Calculated properties

crystal & symmetry & case & method & remark & result \\
\hline
WSe2 multilayer of 5 layers stacked AbA/CaC/BcB/CaC/AcA from the bottom up & - & stacking order: bottom → top, anions: uppercase & optB86b-vdW & not checked against measurements; sensitive to the choice of valence shells & interlayer adhesion energy per interface 24.98 meV/Å² \\
antiferrodistortive STO & - & Tc replacing Ti, charge -1, spin 1, about C2h symmetry, nucleus: O with 2 Ti at 1.92 to 1.98 Å and 3 Sr at 2.74 to 2.78 Å, 4.39 Å from the atom with the most spin, mean of 4 alike & PBEsol on HSE06 geometries & some of the distortion may be the host's own & a_iso(¹⁷O) -0.28 MHz; anisotropic part b of the ¹⁷O hyperfine interaction (A∥ = a_iso + 2b) -0.22 MHz; ¹⁷O quadrupole coupling constant -0.52 MHz; spin-up minus spin-down electron count in the atom's Voronoi cell 0.001 electrons \\
In-Zn-O in the amorphous phase (In:Zn at. ratio 1:2) & - & Zn atom (bonded to 4 O at 1.88 to 1.96 Å), undefected host, quenched structure no. 4 & DFT-r2SCAN & such values missed their lab check; a learned potential made the glass & ⁶⁷Zn quadrupole coupling C_Q (eQV_zz/h) 18.9 MHz; quadrupolar asymmetry 0.69 \\
beta-gallium(III) oxide & C2/m & Rh replacing Ga, charge +2, spin 1, on the Ga site with 6 O at a mean 2.00 Å, about Cs symmetry, nucleus: O with 1 Rh at 1.91 Å and 2 Ga at 1.91 to 2.05 Å, 1.91 Å from the atom with the most spin, mean of 2 alike & DD-PBE0 on HSE06 geometries & - & a_iso(¹⁷O) -14.0 MHz; anisotropic part b of the ¹⁷O hyperfine interaction (A∥ = a_iso + 2b) -21.3 MHz; ¹⁷O quadrupole coupling constant -4.13 MHz; spin-up minus spin-down electron count in the atom's Voronoi cell 0.248 electrons \\
gallium(III) nitride & - & Mn replacing Ga next to B replacing Ga, charge 0, spin 2, about C1 symmetry, nucleus: N with 3 Ga at 1.92 to 1.94 Å and 1 Mn at 2.00 Å, 2.0 Å from the atom with the most spin & PBEsol on HSE06 geometries & - & ¹⁴N Fermi contact hyperfine constant 2.57 MHz; ¹⁴N dipolar HFCC A_dip (A∥ = A_iso + 2A_dip) -0.61 MHz; ¹⁴N nuclear quadrupole coupling constant -0.85 MHz; spin-up minus spin-down electron count in the atom's Voronoi cell 0.080 electrons \\
hexagonal lanthana & P-3m1 & Sr replacing La next to F replacing O, charge +1, spin 1/2, on the O site with 6 La at a mean 2.73 Å, about C1 symmetry, nucleus: O with 4 La at 2.36 to 2.52 Å, 2.98 Å from the atom with the most spin & DFT-HSE06 & a lower, rearranged state exists & l = 1 component of the spin population in the atom's PAW sphere 0.045 electrons \\
In-Ga-O in the amorphous phase (In:Ga at. ratio 1:5) & - & O atom (bonded to 1 In and 2 Ga; 3.96 Å from the defect) at an O vacancy with one H 2.8 Å away (charge -1; as H on metal; the missing O was bonded to 3 Ga; the metals nearest to the vacant site are Ga at 1.5 Å, Ga at 1.7 Å, Ga at 2.2 Å, Ga at 3.2 Å and Ga at 3.3 Å) & HSE06 on r²SCAN geometries & such values missed their lab check; a learned potential made the glass; metals trap two of the electrons, and in HSE06 such forms are almost never as stable as charge +1 & ¹⁷O quadrupole coupling C_Q (eQV_zz/h) 4.51 MHz \\
gaseous AlMe(OMe) & - & name: methoxo(methyl)aluminium & binary-encounter-Bethe (BEB) theory on G0W0 levels//ωB97X-D3(BJ) & not checked against measurements & electron energy at which the ionization cross section peaks 70 eV \\
the gas-phase protolysis Pt(NH2)3F3 + NH3 → Pt(NH2)4F2 + HF & - & - & ωB97X-D3(BJ) & - & length of the newly formed H–F bond in the second product 0.93 Å; BO_Mayer(H–F) of the new bond in product 2 0.97 \\
cubic nickel disilicide & Fm-3m & Ca replacing Ni, Δμ_i ≤ 0 and vacancy E_f ≥ 0 as the only bounds on the rich limits, no limits from other compounds & DFT-r2SCAN & not checked against measurements & heat of solution of bulk calcium at the Ni-rich limit 5.37 eV; heat of solution of bulk calcium at the Si-rich limit 5.03 eV \\
dissociation of adsorbed Si2H6 into 2 adsorbed SiH3 on Ru(0001) at an acac precoverage of 1.9 nm⁻² & - & 1.59 nm² cell, acac: acetylacetonate & r²SCAN+rVV10//rev-vdW-DF2 & the same calculation in rev-vdW-DF2 missed its lab check on clean surfaces' barriers; an adsorbate has partly split; it may split as it lands; the barrier may be too high, as the path starts above the reactants' lowest state; an earlier saddle may be higher & transition-state energy relative to the adsorbed reactant 0.97 eV \\
gas-phase dissociative ionization e⁻ + SbMe2(SMe) → SbMe2 + SMe⁺ (rearranged) + 2 e⁻ & - & - & r²SCAN-D4//ωB97X-D3(BJ) & not checked against measurements & E_th (thermochemical, 0 K) 10.44 eV \\
regular Si atom (as a self-trapping site) near the interface of SiO2 on Si3N4 & - & distance to interface 1 = 2.4 Å, in a-Si3N4, N coordination number 4 & HISS & one site in one model; the glass itself may hold the carrier; the same calculation in HSE06 missed its lab check & thermodynamic transition level ε(-1/-2) relative to the valence band maximum of amorphous Si3N4 4.89 eV \\
monoclinic HfO2 & P21/c & C on O's site next to Sn on Hf's site, charge +2, on the O site with 3 Hf at 2.04 to 2.14 Å, atom: O with 1 C at 1.44 Å and 2 Hf at 2.16 to 2.17 Å, 1.4 Å from the defect & HSE06 ΔSCF on r²SCAN geometries & such values missed their lab check & O 1s BE shift referenced to the same crystallographic site in the pristine host 1.85 eV; O 1s core-level binding energy shift relative to the average over O sites in the perfect crystal 1.59 eV \\
gas-phase oxidative addition Ru(Me-amd)2(CO) + SiH2Cl2 → RuH(Me-amd)2(SiHCl2)(CO) & - & Me-amd: N,N'-dimethylacetamidinate & ωB97M-V//ωB97X-D3(BJ) & this method missed its lab check on transition metals' reaction enthalpies; the bond is only partly broken in the product & enthalpy of reaction at 298 K -137.0 kJ/mol; ΔG of reaction at 100 °C and 1 bar -61.3 kJ/mol; ΔG of reaction at 200 °C and 1 bar -41.2 kJ/mol; ΔG of reaction at 300 °C and 1 bar -21.4 kJ/mol; ΔG of reaction at 400 °C and 1 bar -1.8 kJ/mol \\
intermediate of the gas-phase ligand exchange Mo(CH2CHCH2)Cp(CO)2 + AlI3 → MoCpI(CO)2 + Al(CH2CHCH2)I2 & - & singlet state, after bond formation but before bond cleavage & ωB97X-D3(BJ) & - & entropy minus the summed entropies of the isolated reactants, all at 1 bar and 298 K -186.2 J/(mol K); Hirshfeld partial charge summed over the first reactant's atoms 0.20 e \\
monoclinic Al7BN8 & Cm & Pd replacing Al, atomically ordered alloy, substitution at the 4b Wyckoff site, 4 neighbouring N atoms, average site–N distance 1.90 Å & DFT-HSE06 & - & shortest Pd–N separation, defect charge -1 2.10 Å; Δr(Pd) from the lattice site, q = -1 0.27 Å; shortest Pd–N separation, defect charge -2 2.09 Å; Δr(Pd) from the lattice site, q = -2 0.47 Å; shortest Pd–N separation, defect charge -3 2.08 Å; Δr(Pd) from the lattice site, q = -3 0.61 Å \\
cubic tungsten mononitride & Pm-3m & Pd replacing W, Δμ_i ≤ 0 and vacancy E_f ≥ 0 as the only bounds on the rich limits, no limits from other compounds & DFT-r2SCAN & not checked against measurements & heat of solution of bulk palladium at the W-rich limit 3.36 eV; heat of solution of bulk palladium at the N-rich limit 2.40 eV \\
Si vacancy near the interface of pseudomorphic Si on Si0.75Ge0.25(001) & - & 7.6 Å from interface 1 on the Si0.75Ge0.25 side, at a site with 1 Ge and 3 Si nearest neighbours & DFT-HSE06 & one site in one model & net spin magnetic moment in charge state +2 0.00 μB; shortest distance between neighbouring atoms across the vacancy, Si-Ge, charge state +2 3.72 Å \\
In-Zn-O in the amorphous phase (In:Zn at. ratio 2:1) & - & O atom (bonded to 3 In at 2.04 to 2.12 Å) (the lower in coupling of 2 such), undefected host, quenched structure no. 3 & HSE06 on r²SCAN geometries & such values missed their lab check; a learned potential made the glass & ¹⁷O quadrupole coupling C_Q (eQV_zz/h) 1.72 MHz \\
the reaction CH2CNCH* → CH2CN* + CH* on Co/Si-terminated CoSi2(110) & - & - & optB88-vdW//rev-vdW-DF2 & not checked against measurements & energy of reaction with all species adsorbed separately -0.16 eV \\
bond cleavage in CH2CCHCCH* yielding CH2CCHC* and CH* on the Sc/Si-terminated (010) facet of ScSi (axes chosen so that c < a < b) & - & - & rev-vdW-DF2 & this method missed its lab check & transition-state energy relative to the adsorbed reactant 1.13 eV; transition-state level on the energy profile, with the gas-phase reactant as zero -2.49 eV \\
amorphous In-Ga-Zn oxide (In:Ga:Zn = 3:2:1) & - & O atom (bonded to 2 In and 1 Ga; 3.30 Å from the defect) at an O vacancy (charge 0; the missing O was bonded to 2 In and 1 Ga; nearest metals In at 1.7 Å, In at 1.9 Å, Ga at 2.6 Å, Ga at 3.1 Å and Ga at 3.4 Å) & HSE06 on r²SCAN geometries & such values missed their lab check; a learned potential made the glass & ¹⁷O quadrupole coupling C_Q (eQV_zz/h) 4.68 MHz \\
4H-silicon carbide & - & N replacing C next to Cl replacing C, 4H polytype, charge -1, spin 1/2, on the hexagonal site of C and the hexagonal site of C, about C1 symmetry, nucleus: Si with 3 C at 1.83 to 1.84 Å and 1 Cl at 2.43 Å, with the most spin & DFT-HSE06 & the isotropic part lacks core polarization & weakest principal silicon-29 hyperfine coupling -56.7 MHz; intermediate-magnitude principal value of the ²⁹Si hyperfine tensor -56.7 MHz; largest-magnitude principal component of A(²⁹Si) -179 MHz \\
hydroxyl-terminated α-Al2O3(0001) at a bridging OH coverage of 15.3 nm⁻² & - & O atom (in a molecule with no bond to the surface; bonded to C and Ir; one of 6 alike) of intact adsorbed Ir(acac)3, surface coverage 0.73 nm⁻² & r²SCAN+rVV10 & - & oxygen–carbon bond length 1.28 Å; oxygen–iridium bond length 2.00 Å; vertical distance above the highest heavy atom of the adsorbate-free surface 6.1 Å \\
trigonal diniobium nitride & P-31m & Cl in an interstitial position, other low-energy Cl position, neighbour shell 6 Nb/1 N, with host N displaced from ideal sites, 2.07 Å from the nearest ideal Nb site & DFT-r2SCAN & - & Cl Bader charge -1.15 e; volume of the Cl atom's Bader basin 14.1 Å³ \\
In-Ga-O in the amorphous phase (In:Ga at. ratio 2:1) & - & In atom (bonded to 5 O; to 6 O without the defect; 2.78 Å from the defect) at interstitial H (charge +1; as a hydroxyl; nearest metals In at 2.5 Å, In at 2.6 Å, In at 2.8 Å, Ga at 2.9 Å and In at 3.0 Å) & LAK on r²SCAN geometries & such values missed their lab check, which had only other elements; a learned potential made the glass; includes a lasting rearrangement of the glass & ¹¹⁵In quadrupole coupling C_Q (eQV_zz/h) 231 MHz \\
rhombohedral indium gallium zinc oxide & R3m & Mg replacing Ga, ordered approximant, net defect charge -1 e, 1×10²⁶ defects/m³, e-ph scattering omitted & r²SCAN + T-matrix and Boltzmann transport & this method missed its lab check on dopants that give free carriers; the defect's scattering is probably a little low; the real, disordered material conducts heat much less well & average inverse relaxation time for phonon-defect scattering at 1.5 THz 0.49 ns⁻¹ \\
H/Ge(110) & - & reaction GeH3SiH3(g) + H* → SiH3* + GeH4(g) (exchange with a surface group; the two bonds swap partners) at a surface Ge atom, slab model with a 1.36 nm² lateral cell & r²SCAN+rVV10 & - & d(Si–Ge) at the TS (bond formed) 2.90 Å; d(Ge–H) at the TS (bond formed) 1.95 Å; transition-state interatomic distance of the Si–Ge bond broken in the reaction 2.73 Å; transition-state interatomic distance of the Ge–H bond broken in the reaction 2.27 Å; lower bound on the size of the imaginary frequency along the reaction coordinate at the TS 950 cm^-1 \\
ordered Hf0.5Zr0.5O2 & P-1 & Ta in an interstitial position, chemically ordered alloy & DD-RSH-CAM & - & shortest Ta–O separation, defect charge 0 2.06 Å \\
magnesium aluminum oxide spinel & - & Ta replacing Al & DFT-HSE06 & - & highest stable charge state 2 e; lowest value of q among the stable charge states -1 e \\
orthorhombic Rh3Li & Imm2 & (100) single crystal, transport along [001], fully diffuse surface scattering (p = 0) & r²SCAN + a Boltzmann size-effect model & not checked against measurements; its bulk resistivity comes from a calculation that missed its lab check & ρ(295 K) of a square wire, w = h = 5 nm 24.4 μΩ-cm; ρ(295 K) of a square wire, w = h = 10 nm 18.0 μΩ-cm; ρ(295 K) of a square wire, w = h = 20 nm 14.9 μΩ-cm \\